Simulation summary

With transition-state theory on r2SCAN+rVV10, we obtain for the reaction Ru(PhEt)(Et-chd) → Ru(PhEt)* + Et-chd (Ru(PhEt)(Et-chd) = (1-ethyl-1,4-cyclohexadiene)(ethylbenzene)ruthenium) at a full inhibitor layer of bis(dimethylamino)dimethylsilane (bound by SiMe2(NMe2)2 + H* → SiC4H12N* + C2H7N; 0.7 per nm²) on methylated amorphous SiO2 with 2.8 Si-CH3/nm² and 1.4 OH/nm² (model of SiOCH) (1.45 nm² cell, gas at 10 Pa) (remark: not checked against measurements; a spectator ligand has slipped on or left its metal; no saddle was found; one patch of a glass that a learned potential made; the products lie above the transition state; the slab may have a lower form; with estimated vibrations) a log10 of the net rate per site in s⁻¹ at 150 °C, ignoring competing reactions of -38.7, a log10 of the net rate per site in s⁻¹ at 250 °C, ignoring competing reactions of -31.3 and a log10 of the net rate per site in s⁻¹ at 350 °C, ignoring competing reactions of -26.3.